Relaxed structures from a DFT study of an O vacancy near the interface of amorphous Hf0.5Zr0.5O2 on amorphous SiO2

They can include metastable forms and reference structures, such as a clean host or a free molecule. Learned potentials proposed many of the starting structures, and made any amorphous part.

A reaction's end (H2Hf20O149Si35Zr20, charge +2), relaxed in r2SCAN:
226
Lattice="11 0 0 0 11 0 0 0 24.4819" pbc="T T T"
O 7.06 3.71 0.087
Hf 8 7.366 0.085
Si 7.997 2.379 0.181
Zr 3.256 10.747 0.265
O 0.736 8.662 0.456
O 1.17 3.298 0.573
Hf 4.292 7.575 0.932
O 7.032 1.267 0.951
O 9.311 2.804 1.079
Zr 10.605 4.689 1.147
O 6.209 7.994 1.208
Hf 10.769 10.269 1.242
O 1.544 0.254 1.337
O 9.03 8.74 1.363
O 8.673 5.891 1.478
Zr 7.268 10.102 1.466
O 3.964 0.86 1.904
O 9.09 0.166 2.012
O 3.348 9.23 1.964
Zr 2.232 2.14 2.077
O 0.619 5.949 2.337
O 4.223 3.335 2.486
O 3.407 6.688 2.527
Hf 5.688 1.932 2.705
O 0.251 1.705 3.038
O 7.389 3.016 2.987
O 0.215 9.104 2.962
O 5.838 10.794 2.95
Hf 9.276 1.941 3.091
Hf 7.847 5 3.149
O 9.794 4.186 3.232
Hf 1.675 7.674 3.304
O 7.536 9.122 3.291
Zr 9.342 8.261 3.392
O 1.767 3.654 3.454
O 5.913 5.468 3.629
Zr 3.706 10.472 3.558
Zr 3.891 4.99 3.654
O 2.583 1.07 3.992
O 8.313 6.64 4.32
O 8.194 0.637 4.373
Zr 0.351 5.05 4.384
O 10.917 7.154 4.498
O 2.718 8.794 4.623
O 5.383 1.692 4.667
O 2.173 6.036 4.7
Zr 6.713 10.11 4.858
Hf 1.137 2.073 4.999
O 9.989 2.414 5.228
O 9.226 9.107 5.328
O 4.706 10.186 5.281
O 3.911 3.905 5.419
O 7.57 4.405 5.434
O 6.169 8.192 5.523
O 0.29 0.239 5.595
O 4.45 6.342 5.647
Zr 6.504 6.215 5.659
O 1.268 3.917 5.896
Zr 9.226 0.423 6.082
O 10.154 5.337 6.109
Hf 4.17 8.39 6.226
Zr 9.807 7.364 6.298
Hf 4.466 2.177 6.353
Zr 8.988 3.684 6.583
Hf 2.779 5.202 6.633
O 2.442 1.627 6.672
O 7.323 10.669 6.753
O 8.02 6.746 7.105
Zr 0.929 10.18 7.122
O 8.398 1.864 7.226
O 0.49 8.136 7.163
O 2.821 9.632 7.447
O 4.87 0.567 7.625
O 5.935 2.882 7.646
O 3.286 6.989 7.661
O 9.925 10.417 7.787
O 3.433 3.728 8.03
O 5.122 8.782 8.025
O 1.258 5.607 8.06
O 0.09 3.036 8.204
O 5.825 5.744 8.179
Zr 6.799 0.945 8.264
Zr 1.901 2.255 8.595
O 8.828 4.267 8.568
O 1.08 0.4 8.711
Hf 1.666 7.533 8.796
Hf 7.815 6.075 9.02
Hf 4.022 10.332 9.042
Hf 5.17 4.035 9.224
Zr 10.866 4.703 9.264
O 9.819 6.586 9.275
Hf 4.888 7.349 9.417
O 8.45 1.167 9.719
O 3.414 1.337 9.665
O 0.449 9.002 9.715
O 6.043 10.531 9.749
O 6.926 7.64 9.846
O 3.19 8.484 9.79
Zr 10.229 10.853 9.767
O 3.94 5.625 10.147
O 5.957 2.294 10.204
O 6.9 4.65 10.252
O 1.456 3.659 10.499
O 1.147 6.373 10.538
Hf 8.031 2.96 10.609
O 9.102 9.357 10.736
O 0.054 1.12 11.044
O 9.825 3.865 10.99
Zr 10.414 7.729 10.988
Zr 7.082 9.373 11.095
H 3.974 3.552 11.215
Hf 4.437 1.589 11.44
O 5.117 8.327 11.375
O 3.892 10.608 11.441
Hf 2.525 5.231 11.536
O 8.928 6.656 11.912
Hf 0.178 2.797 11.99
Si 4.202 9.279 12.332
O 7.385 10.893 12.287
O 8.049 2.41 12.481
O 2.663 2.062 12.724
O 0.39 7.764 12.688
O 5.594 1.665 13.011
O 1.091 4.373 13.132
O 3.499 5.921 13.114
O 7.251 8.178 13.069
O 2.955 8.642 13.135
Si 7.153 1.226 13.164
H 3.011 2.845 13.188
Si 8.371 7.004 13.369
O 5.243 9.732 13.521
O 1.74 10.77 13.714
O 0.303 1.936 13.814
Si 1.742 1.314 14.028
O 7.701 5.783 14.179
Si 0.046 7.563 14.248
O 9.687 4.155 14.344
Si 6.207 8.675 14.27
O 9.439 7.723 14.363
Si 2.209 9.383 14.389
Si 4.331 6.062 14.5
Si 0.268 4.573 14.59
O 5.384 7.323 14.575
O 7.565 0.945 14.694
O 5.022 4.592 14.684
O 0.456 6.141 14.854
O 0.926 8.661 15.026
O 2.683 1.787 15.21
Si 8.396 4.724 15.205
O 7.149 9.401 15.363
O 3.235 9.67 15.577
O 7.205 3.765 15.78
Si 7.808 10.843 15.841
O 0.739 3.833 15.932
O 3.473 6.304 15.87
Si 5.591 3.868 16.035
O 4.929 2.406 16.321
O 9.378 10.89 16.272
O 9.103 5.424 16.472
Si 3.417 1.929 16.658
O 0.412 1.413 16.997
Si 3.441 9.976 17.147
O 7.078 0.236 17.218
Si 0.94 2.948 17.272
O 5.066 4.77 17.291
Si 4.169 6.134 17.342
O 3.208 0.544 17.437
O 4.987 9.79 17.419
Si 10.088 0.627 17.547
O 2.546 2.993 17.507
O 5.237 7.293 17.685
O 2.547 8.985 18.033
Si 8.914 5.682 18.056
Si 6.25 10.303 18.228
O 9.21 1.781 18.301
O 7.565 6.466 18.287
O 3.029 6.352 18.473
O 0.184 3.466 18.607
O 10.162 6.545 18.584
O 7.016 8.956 18.695
O 10.39 10.526 18.694
O 8.722 4.294 18.844
Si 6.43 7.449 18.764
Si 2.621 7.797 19.138
Si 9.7 3.069 19.166
O 5.917 0.175 19.535
O 1.186 7.644 19.792
Si 10.655 7.224 19.958
Si 9.864 10.179 20.193
O 5.953 7.052 20.265
O 3.67 8.283 20.289
O 9.836 8.573 20.338
O 8.38 10.746 20.485
Si 6.953 0.457 20.737
O 9.632 2.81 20.776
O 7.147 2.043 20.881
O 10.468 6.152 21.171
Si 4.729 7.493 21.232
O 10.878 10.889 21.248
Si 8.303 2.8 21.716
O 3.924 6.236 21.849
O 7.765 4.276 22.085
O 6.27 10.918 22.091
O 5.355 8.457 22.398
O 1.04 7.502 22.643
Si 0.405 0.325 22.699
O 0.973 1.861 22.709
Si 10.656 6.592 22.721
O 5.177 4.178 22.831
O 2.568 4.099 22.908
Si 3.861 5.109 23.02
O 1.708 10.275 23.039
O 8.497 2.02 23.149
Si 6.077 9.716 23.117
Si 6.676 4.604 23.248
O 9.415 7.458 23.23
Si 1.926 2.804 23.638
O 6.77 6.149 23.624
Si 1.585 8.659 23.59
O 10.782 5.372 23.799
O 10.402 0.018 23.901
O 7.465 9.344 23.884
O 3.158 8.6 23.995
O 3.036 1.804 24.29
O 3.913 5.893 24.434
O 5.226 10.27 24.409

A reaction's end (H2Hf20O149Si35Zr20, charge +2), relaxed in r2SCAN:
226
Lattice="11 0 0 0 11 0 0 0 24.4819" pbc="T T T"
O 7.031 3.708 0.092
Hf 7.99 7.368 0.09
Si 7.969 2.382 0.178
Zr 3.237 10.766 0.261
O 0.68 8.668 0.436
O 1.138 3.294 0.563
Hf 4.279 7.593 0.907
O 7.015 1.281 0.981
O 9.289 2.808 1.068
Zr 10.593 4.703 1.15
O 6.196 8.014 1.197
Hf 10.746 10.276 1.228
O 1.529 0.259 1.326
O 9.025 8.738 1.373
O 8.651 5.902 1.499
Zr 7.262 10.103 1.47
O 3.953 0.869 1.909
O 9.073 0.17 2.009
O 3.317 9.228 1.984
Zr 2.217 2.145 2.065
O 0.604 5.978 2.333
O 4.241 3.348 2.489
O 3.427 6.695 2.513
Hf 5.688 1.937 2.724
O 0.238 1.695 3.028
O 7.379 3.038 3.018
O 0.221 9.122 2.954
O 5.827 10.79 2.959
Hf 9.263 1.957 3.076
O 9.795 4.193 3.226
Hf 7.849 5.028 3.187
Hf 1.709 7.712 3.307
O 7.535 9.101 3.288
O 1.741 3.652 3.418
Zr 9.367 8.268 3.418
Zr 3.942 5.01 3.643
Zr 3.701 10.471 3.572
O 5.929 5.503 3.675
O 2.587 1.082 4.006
O 8.187 0.638 4.361
Zr 0.368 5.08 4.358
O 8.334 6.653 4.363
O 10.968 7.194 4.527
O 2.741 8.796 4.644
O 5.382 1.69 4.702
O 2.217 6.042 4.674
Zr 6.721 10.091 4.833
Hf 1.118 2.09 4.972
O 9.985 2.413 5.207
O 9.226 9.114 5.347
O 4.716 10.178 5.292
O 3.918 3.903 5.402
O 7.556 4.421 5.509
O 0.287 0.252 5.599
O 6.199 8.21 5.583
O 4.484 6.367 5.727
Zr 6.564 6.244 5.774
O 1.286 3.914 5.858
O 10.142 5.351 6.03
Zr 9.24 0.426 6.052
Zr 9.857 7.387 6.349
Hf 4.208 8.419 6.296
Hf 4.43 2.171 6.364
Zr 9.034 3.71 6.593
Hf 2.794 5.251 6.59
O 2.39 1.544 6.717
O 7.359 10.622 6.727
O 8.387 1.879 7.179
O 8.091 6.769 7.204
O 0.442 8.379 7.203
Zr 0.991 10.409 7.228
O 2.775 9.588 7.548
O 4.801 0.548 7.622
O 5.891 2.801 7.752
O 1.167 5.793 7.785
O 3.35 6.946 7.781
O 9.956 10.56 7.868
O 3.442 3.777 7.992
O 5.1 8.812 8.084
Zr 6.8 0.879 8.159
O 0.186 3.067 8.172
O 5.904 5.795 8.241
O 9.027 4.363 8.542
Zr 1.975 2.312 8.638
Hf 1.667 7.66 8.713
O 1.084 0.468 8.976
Hf 5.185 4.151 9.172
Zr 0.021 4.802 9.171
Hf 7.914 6.112 9.207
O 9.927 6.72 9.223
Hf 4.058 10.388 9.155
Hf 4.822 7.351 9.49
O 8.275 1.123 9.651
O 6.063 10.583 9.69
O 3.465 1.439 9.773
O 6.844 7.674 9.843
O 3.162 8.531 9.845
Zr 10.167 10.831 9.847
O 0.445 9.023 9.932
O 7.112 4.403 10.106
O 4.034 5.559 10.322
O 1.2 6.341 10.274
O 1.579 3.646 10.397
Hf 8.467 2.898 10.597
O 5.379 2.832 10.776
O 9.089 9.304 10.777
O 10.061 4.049 11.022
Zr 10.504 7.616 11.025
Zr 7.06 9.415 11.042
O 10.314 1.401 11.126
O 8.654 6.505 11.425
O 5.071 8.382 11.415
O 3.994 10.68 11.43
H 5.96 3.207 11.459
Hf 3.942 1.718 11.773
Hf 2.453 5.454 11.828
Hf 0.446 2.825 11.911
H 3.394 3.708 12.177
O 7.703 2.494 12.341
O 7.257 10.909 12.281
Si 4.178 9.368 12.369
O 2.045 1.525 12.531
O 0.926 6.956 12.517
O 7.265 8.14 12.944
Si 8.336 6.893 12.96
O 2.742 9.047 13.031
Si 6.964 1.253 13.125
O 5.367 1.572 13.108
O 1.072 4.375 13.137
O 3.531 6.262 13.258
O 9.752 7.63 13.376
O 5.204 9.649 13.614
O 0.251 2.325 14.03
O 7.844 5.784 13.987
Si 0.224 7.12 13.979
Si 1.537 1.335 14.111
Si 6.311 8.65 14.232
O 1.163 10.793 14.279
Si 1.993 9.412 14.433
O 7.539 1.019 14.62
O 9.512 3.936 14.577
Si 0.148 4.159 14.631
Si 4.389 6.185 14.622
O 4.959 4.668 14.723
O 5.59 7.298 14.7
O 0.89 8.313 14.8
O 0.132 5.825 14.86
O 2.736 1.804 15.053
Si 8.33 4.819 15.23
O 7.33 9.419 15.214
O 3.093 9.517 15.578
Si 7.84 10.901 15.742
O 7.132 3.892 15.804
Si 5.531 3.897 16.044
O 3.567 6.454 16.004
O 0.676 3.795 16.12
O 4.96 2.392 16.218
O 9.396 10.95 16.205
O 8.811 5.778 16.442
Si 3.458 1.89 16.521
O 0.487 1.31 17.034
O 7.044 0.203 17.106
Si 3.468 9.905 17.094
O 3.321 0.489 17.278
O 5.022 9.633 17.311
Si 1.006 2.84 17.372
O 4.969 4.689 17.352
Si 10.117 0.57 17.53
O 2.619 2.894 17.468
Si 4.254 6.146 17.457
O 5.479 7.138 17.767
Si 8.976 5.733 18.052
O 2.59 9.034 18.111
Si 6.269 10.231 18.119
O 9.253 1.705 18.315
O 10.31 6.507 18.526
O 8.906 4.218 18.567
O 3.153 6.437 18.603
O 7.117 8.941 18.615
O 10.361 10.426 18.649
O 0.321 3.261 18.777
O 7.77 6.432 18.809
Si 6.567 7.445 18.909
Si 9.755 3.003 19.154
Si 2.656 7.865 19.232
O 5.913 0.094 19.434
O 1.209 7.673 19.84
Si 10.687 7.2 19.938
Si 9.839 10.129 20.163
O 9.822 8.524 20.318
O 5.968 7.226 20.394
O 3.648 8.38 20.42
O 8.358 10.701 20.461
Si 6.91 0.379 20.672
O 9.531 2.832 20.756
O 7.074 1.967 20.863
O 10.476 6.132 21.154
O 10.84 10.874 21.218
Si 4.697 7.54 21.329
Si 8.207 2.766 21.692
O 3.899 6.23 21.838
O 6.201 10.802 22.002
O 7.659 4.239 22.055
O 1.018 7.5 22.644
O 5.291 8.399 22.589
Si 0.367 0.323 22.671
O 0.939 1.86 22.685
Si 10.633 6.589 22.706
O 2.517 4.108 22.898
O 5.12 4.175 22.869
Si 3.809 5.115 23.02
O 1.671 10.281 23.018
O 8.427 2.006 23.138
O 9.381 7.449 23.207
Si 6.056 9.713 23.15
Si 6.628 4.597 23.258
Si 1.885 2.803 23.622
O 6.759 6.136 23.644
Si 1.543 8.675 23.582
O 10.751 5.379 23.798
O 10.374 0.03 23.887
O 7.463 9.372 23.895
O 3.11 8.638 24.017
O 3.006 1.812 24.276
O 3.854 5.917 24.423
O 5.222 10.321 24.426

A reaction's end (H2Hf20O149Si35Zr20, charge +2), relaxed in r2SCAN:
226
Lattice="11 0 0 0 11 0 0 0 24.4819" pbc="T T T"
O 7.056 3.639 0.088
Hf 8.016 7.332 0.091
Si 8.032 2.327 0.153
Zr 3.253 10.692 0.245
O 0.727 8.583 0.452
O 1.164 3.261 0.56
O 7.071 1.198 0.903
Hf 4.314 7.537 0.926
O 9.338 2.759 1.055
Zr 10.604 4.667 1.132
O 6.234 7.984 1.241
Hf 10.773 10.181 1.24
O 1.535 0.184 1.342
O 8.695 5.754 1.331
O 9.045 8.644 1.433
Zr 7.318 10.052 1.51
O 3.95 0.801 1.875
O 3.382 9.184 1.939
O 9.131 0.128 2.023
Zr 2.23 2.091 2.046
O 4.204 3.258 2.392
O 0.566 5.94 2.388
O 3.388 6.653 2.511
Hf 5.691 1.865 2.581
O 7.398 2.918 2.91
O 5.854 10.757 2.899
O 0.28 1.703 3.043
Hf 7.806 4.902 2.983
O 0.243 9.044 2.996
Hf 9.305 1.91 3.093
O 9.775 4.154 3.213
Hf 1.686 7.604 3.337
O 1.813 3.656 3.423
O 5.856 5.418 3.448
O 7.632 9.187 3.388
Zr 9.391 8.236 3.512
Zr 3.69 10.426 3.537
Zr 3.812 4.885 3.563
O 2.605 1.057 3.963
O 8.25 6.587 4.085
O 8.273 0.619 4.412
Zr 0.313 5.019 4.42
O 5.474 1.647 4.574
O 10.913 7.093 4.641
O 2.733 8.758 4.615
O 2.181 5.988 4.691
Zr 6.702 10.196 4.864
Hf 1.157 2.058 4.982
O 10.003 2.433 5.222
O 7.496 4.375 5.249
O 4.697 10.211 5.248
O 3.966 3.912 5.371
Zr 6.509 6.273 5.365
O 6.174 8.251 5.447
O 9.317 8.973 5.495
O 0.343 0.228 5.627
O 4.499 6.35 5.699
O 1.302 3.898 5.888
Zr 9.294 0.395 6.133
Hf 4.548 2.154 6.228
O 10.103 5.263 6.173
Hf 4.211 8.403 6.245
Zr 8.826 3.667 6.491
Zr 9.829 7.285 6.531
O 2.539 1.646 6.575
Hf 2.828 5.214 6.635
O 7.397 10.622 6.758
O 7.835 6.572 7.003
Zr 1.008 10.062 7.091
O 8.458 1.828 7.249
O 2.953 9.794 7.24
O 0.565 8.063 7.314
O 4.969 0.606 7.54
O 6.054 2.875 7.513
O 3.24 7.008 7.706
O 10.02 10.395 7.831
O 3.479 3.744 8.006
O 1.266 5.534 8.043
O 5.112 8.748 8.049
O 0.085 2.897 8.194
Zr 6.864 0.908 8.278
Zr 1.934 2.196 8.455
O 8.782 4.261 8.488
O 5.548 5.719 8.51
O 1.259 0.265 8.712
Hf 4.004 10.424 8.946
Hf 7.607 6.019 8.966
O 9.618 6.699 8.992
Hf 1.68 7.368 9.023
Hf 5.252 3.785 9.136
Zr 10.775 4.642 9.108
Hf 4.732 7.395 9.49
O 3.519 1.431 9.566
O 8.537 1.065 9.73
O 3.083 8.737 9.669
O 6.048 10.486 9.668
Zr 10.31 10.788 9.798
O 6.838 7.598 9.889
O 0.407 8.873 9.877
O 6.084 2.147 10.121
O 1.578 3.597 10.248
O 6.944 4.505 10.215
H 2.432 4.057 10.351
O 0.642 6.184 10.485
O 3.153 6.332 10.536
Hf 8.138 2.868 10.61
O 9.023 9.354 10.716
H 4.143 3.65 10.807
Zr 10.131 7.598 10.819
O 9.979 3.753 10.895
O 0.089 1.106 11.043
Zr 7.006 9.4 11.046
O 5.013 8.412 11.372
O 3.9 10.726 11.439
Hf 4.323 1.723 11.465
O 8.715 6.56 11.841
Hf 0.465 2.783 11.925
Hf 2.029 6.252 12.214
Si 4.119 9.383 12.306
O 7.23 10.859 12.336
O 2.56 2.157 12.434
O 8.035 2.375 12.472
O 0.39 7.446 12.625
O 5.543 1.746 12.985
O 7.063 8.137 13.041
O 2.754 8.697 12.95
Si 7.078 1.248 13.154
O 0.942 4.627 13.155
Si 8.181 6.959 13.293
O 3.392 6.127 13.585
O 5.05 9.703 13.616
O 0.468 2.069 13.789
Si 1.991 1.565 13.889
O 2.086 10.969 13.871
O 9.325 7.75 14.149
O 7.596 5.754 14.169
Si 10.914 7.599 14.201
Si 6.132 8.711 14.306
Si 2.148 9.45 14.331
O 9.647 4.268 14.595
O 7.505 1.022 14.691
Si 0.226 4.682 14.694
O 0.682 8.905 14.714
O 5.41 7.384 14.841
Si 4.357 6.135 14.87
O 2.901 2.147 15.049
O 5.057 4.674 14.965
O 0.39 6.286 14.991
Si 8.314 4.864 15.333
O 7.156 9.471 15.286
O 3.102 9.23 15.592
Si 7.786 10.903 15.806
O 7.246 3.822 15.973
O 0.805 3.937 15.994
O 9.358 10.913 16.227
Si 5.637 3.865 16.259
O 3.549 6.321 16.263
O 5.034 2.37 16.448
Si 3.482 1.926 16.545
O 8.823 5.843 16.515
O 0.41 1.428 16.906
O 3.183 0.425 17.032
Si 3.45 9.841 17.055
O 7.048 0.252 17.189
Si 0.991 2.924 17.262
O 5.011 9.707 17.334
Si 10.103 0.634 17.489
O 2.589 2.867 17.514
O 5.111 4.661 17.589
Si 4.328 6.089 17.671
O 5.524 7.156 17.833
Si 8.995 5.793 18.123
O 2.646 9.006 18.163
Si 6.235 10.294 18.181
O 9.224 1.769 18.261
O 10.382 6.505 18.535
O 0.26 3.383 18.634
O 8.829 4.283 18.632
O 10.428 10.538 18.642
O 7.073 9.014 18.705
O 3.259 6.422 18.834
O 7.861 6.575 18.901
Si 6.59 7.501 18.987
Si 9.732 3.056 19.108
Si 2.707 7.883 19.333
O 5.88 0.162 19.49
Si 10.716 7.231 19.944
O 1.237 7.708 19.887
Si 9.872 10.175 20.133
O 9.839 8.565 20.251
O 5.969 7.211 20.445
O 8.392 10.761 20.411
O 3.667 8.427 20.534
Si 6.939 0.411 20.69
O 9.575 2.842 20.715
O 7.103 1.997 20.891
O 10.471 6.151 21.14
O 10.864 10.855 21.232
Si 4.717 7.537 21.401
Si 8.272 2.78 21.684
O 3.917 6.225 21.898
O 6.286 10.784 22.022
O 7.724 4.247 22.08
O 1.04 7.459 22.634
O 5.36 8.377 22.642
Si 0.385 0.272 22.694
O 0.945 1.813 22.704
Si 10.655 6.553 22.703
O 2.556 4.055 22.897
O 5.159 4.141 22.855
Si 3.841 5.069 23.043
O 1.69 10.223 23.034
O 8.522 2 23.111
O 9.408 7.416 23.214
Si 6.112 9.707 23.177
Si 6.66 4.564 23.268
Si 1.906 2.76 23.624
Si 1.578 8.609 23.588
O 6.754 6.099 23.678
O 10.806 5.332 23.771
O 7.509 9.352 23.932
O 10.393 10.949 23.903
O 3.149 8.559 24
O 3.01 1.753 24.275
O 5.237 10.313 24.414
O 3.887 5.837 24.466

A reaction's end (H2Hf20O149Si35Zr20, charge +2), relaxed in r2SCAN:
226
Lattice="11 0 0 0 11 0 0 0 24.4819" pbc="T T T"
O 6.982 3.711 0.039
Si 7.942 2.396 0.128
Hf 7.974 7.364 0.06
Zr 3.226 10.773 0.2
O 0.645 8.696 0.4
O 1.128 3.284 0.534
O 6.992 1.283 0.916
Hf 4.268 7.606 0.897
O 9.263 2.818 1.013
Zr 10.585 4.694 1.113
O 6.189 8.001 1.185
Hf 10.743 10.315 1.212
O 1.54 0.266 1.258
O 9.011 8.752 1.323
Zr 7.247 10.102 1.44
O 8.659 5.91 1.459
O 3.959 0.872 1.835
O 9.046 0.18 1.971
Zr 2.225 2.143 2.012
O 3.288 9.222 1.96
O 0.642 5.937 2.284
O 4.223 3.361 2.447
O 3.432 6.715 2.518
Hf 5.681 1.949 2.62
O 0.224 1.68 2.943
O 7.371 3.045 2.949
O 0.222 9.134 2.908
O 5.82 10.787 2.909
Hf 9.255 1.961 3.035
O 9.796 4.188 3.177
Hf 7.854 5.028 3.15
Hf 1.698 7.717 3.271
Zr 9.352 8.273 3.335
O 7.533 9.127 3.265
O 1.735 3.615 3.426
Zr 3.715 10.476 3.519
Zr 3.949 5.026 3.633
O 5.934 5.508 3.632
O 2.564 1.052 3.885
O 8.188 0.662 4.336
Zr 0.388 5.05 4.316
O 8.355 6.666 4.301
O 10.966 7.174 4.414
O 5.406 1.666 4.588
O 2.692 8.817 4.635
O 2.203 6.013 4.679
Zr 6.711 10.127 4.813
Hf 1.144 2.073 4.908
O 10.011 2.427 5.158
O 9.271 9.133 5.259
O 4.702 10.186 5.262
O 3.943 3.894 5.369
O 7.585 4.433 5.413
O 0.301 0.245 5.499
O 6.192 8.209 5.516
O 4.463 6.354 5.636
Zr 6.534 6.237 5.72
O 1.282 3.866 5.905
Zr 9.262 0.429 6.022
O 10.184 5.345 5.971
Zr 9.863 7.38 6.206
Hf 4.201 8.388 6.236
Hf 4.549 2.169 6.278
O 2.511 1.53 6.513
Zr 9.028 3.712 6.525
Hf 2.799 5.182 6.605
O 7.34 10.707 6.702
Zr 0.972 10.174 7.005
O 8.121 6.834 7.067
O 0.519 8.15 7.121
O 8.551 1.863 7.245
O 6.074 2.814 7.534
O 2.82 9.548 7.495
O 4.862 0.597 7.646
O 3.363 6.918 7.707
O 9.964 10.38 7.706
O 3.542 3.668 7.935
O 1.268 5.634 8.024
O 5.998 5.739 7.989
O 5.15 8.761 8.013
Zr 6.866 0.942 8.216
Zr 2.068 2.147 8.408
O 9.116 4.425 8.418
O 0.336 3.024 8.511
O 1.088 0.369 8.597
Hf 1.717 7.589 8.74
Hf 7.933 6.102 8.961
Hf 4.123 10.293 9.049
Hf 5.315 4.073 9.097
O 9.892 6.692 9.321
Zr 0.014 4.749 9.38
Hf 4.898 7.255 9.433
O 8.401 1.174 9.744
O 3.351 1.308 9.707
O 6.144 10.506 9.672
Zr 10.283 10.844 9.696
O 6.946 7.598 9.816
O 3.243 8.447 9.809
O 0.482 9.045 9.768
O 7.114 4.576 10.071
O 4.269 5.457 10.121
O 5.761 2.442 10.335
O 1.163 6.529 10.457
O 9.143 9.364 10.738
Hf 8.039 2.887 10.752
O 1.495 4.026 10.907
O 0.032 1.077 11.017
O 9.856 3.721 11.046
Zr 10.44 7.735 10.966
Zr 7.114 9.347 11.037
O 5.162 8.294 11.349
O 4.021 10.589 11.377
Hf 4.239 1.603 11.548
O 8.894 6.627 11.783
Hf 0.351 2.7 12.03
H 4.513 3.985 11.986
Hf 1.921 5.615 12.168
Si 4.219 9.242 12.27
O 7.299 10.81 12.33
O 2.475 2.022 12.494
O 7.831 2.376 12.6
H 4.592 3.703 12.682
O 0.522 7.031 12.761
O 2.835 8.679 12.907
O 7.204 8.089 13.028
O 5.422 1.464 13.095
Si 7.001 1.122 13.227
Si 8.33 6.914 13.248
O 3.399 6.002 13.399
O 0.882 4.407 13.472
O 5.154 9.592 13.57
O 0.366 1.852 13.849
Si 1.912 1.447 13.958
O 2.13 10.873 13.995
O 7.725 5.665 14.061
O 9.46 7.67 14.15
Si 0.033 7.388 14.303
Si 6.203 8.58 14.267
Si 2.257 9.323 14.308
Si 4.339 6.034 14.715
O 5.457 7.222 14.688
O 0.813 8.723 14.694
O 7.452 0.874 14.75
O 5.001 4.553 14.845
O 9.624 4.119 14.856
Si 0.185 4.545 14.982
O 2.788 2.15 15.089
O 0.345 6.146 15.262
O 7.168 9.309 15.331
Si 8.265 4.844 15.369
O 3.248 9.062 15.536
Si 7.774 10.754 15.851
O 7.17 3.813 15.96
O 3.548 6.273 16.112
O 0.794 3.799 16.25
Si 5.563 3.786 16.18
O 9.349 10.822 16.246
O 5.027 2.268 16.355
Si 3.483 1.821 16.516
O 8.642 5.914 16.527
O 3.241 0.289 16.891
O 0.442 1.256 17.014
Si 3.466 9.713 17
O 7.037 0.072 17.242
Si 1.047 2.721 17.441
O 4.978 9.523 17.446
Si 10.079 0.518 17.528
O 4.959 4.554 17.485
O 2.65 2.657 17.625
Si 4.272 6.028 17.553
O 5.544 6.992 17.783
O 2.519 8.955 18.05
Si 8.951 5.76 18.111
Si 6.225 10.121 18.242
O 9.223 1.674 18.299
O 9.011 4.203 18.458
O 10.284 6.571 18.515
O 3.186 6.401 18.688
O 10.328 10.397 18.669
O 0.35 3.14 18.838
O 7.068 8.837 18.756
O 7.78 6.335 19.018
Si 6.545 7.325 19.002
Si 9.759 2.964 19.13
Si 2.637 7.848 19.228
O 5.843 0.022 19.52
Si 10.671 7.218 19.948
O 1.198 7.664 19.853
Si 9.802 10.131 20.183
O 5.858 7.081 20.436
O 3.631 8.424 20.387
O 9.809 8.529 20.366
O 8.316 10.697 20.48
Si 6.875 0.391 20.705
O 9.487 2.855 20.724
O 7.037 1.985 20.813
O 10.463 6.117 21.132
O 10.805 10.902 21.207
Si 4.619 7.554 21.337
Si 8.162 2.789 21.651
O 3.761 6.304 21.884
O 7.61 4.261 22.01
O 6.191 10.887 22.075
O 5.268 8.445 22.539
O 0.92 1.875 22.649
O 0.993 7.502 22.625
Si 0.347 0.34 22.653
Si 10.62 6.576 22.683
O 5.071 4.229 22.809
O 2.474 4.132 22.88
Si 3.752 5.146 23.024
O 1.649 10.288 22.979
O 8.396 2.025 23.086
Si 6.043 9.724 23.149
Si 6.582 4.62 23.214
O 9.361 7.427 23.178
Si 1.867 2.811 23.586
O 6.721 6.154 23.614
Si 1.517 8.683 23.555
O 10.746 5.361 23.761
O 10.357 0.061 23.871
O 7.454 9.359 23.864
O 3.087 8.639 23.988
O 3.005 1.821 24.211
O 3.83 5.911 24.446
O 5.215 10.28 24.451
